First-principles data

Compound  System  Theory  Remark  ⁶⁷Zn quadrupole coupling constant (C_Q) [MHz]
a-InGaZnO4 at a low density of 5.53 g/cm³  Zn atom (bonded to 4 O; 3.43 Å from the defect) at an O vacancy holding two H (charge 0; as two H on metals; the missing O was bonded to 1 In and 2 Ga; nearest metals Ga at 1.6 Å, In at 2.2 Å, Ga at 2.5 Å, Zn at 2.9 Å and Ga at 3.6 Å)  LAK on r²SCAN geometries  such values missed their lab check; a learned potential made the glass  14.6